Calculations on rhombohedral RbKB2Br8 (space group R-3) with r²SCAN+rVV10 yield a mean electron mass of 1.50 electron masses.

With r²SCAN+U, we obtain for 6H-perovskite Ba3CoSb2O9 a mean electron mass of 0.39 electron masses.

Calculations on cubic Sm2Tc2O7 (space group Fd-3m) with DFT (r2SCAN) yield a mean electron mass of 2.80 electron masses.

With DFT (r2SCAN), we obtain for rhombohedral CaMgSc4S8 (space group R3m) a mean electron mass of 0.89 electron masses.